Computed values

| crystal | symmetry | system | theory | ΔE_sub [eV] |
|---|---|---|---|---|
| MoSSe | R3m | substitutional P on the S site, -3% biaxial strain in the (0001) plane (indexed on the ordered cell), 1 in 12 | PET-MAD-S 1.6+D3(BJ) (machine-learned potential) | 1.4 |